Simulation summary

- ordered Ba$_{0.5}$Sr$_{0.5}$LaCo$_2$O$_5$ in I4/mmm, no. 139: HSE03 (remark: doubtful: it includes the strain energy of another functional's geometry) ΔH$_{mix}$ relative to BaLaCo$_2$O$_5$ (P4/mmm) and SrLaCo$_2$O$_5$ (P4/mmm) -13.28 meV atom⁻¹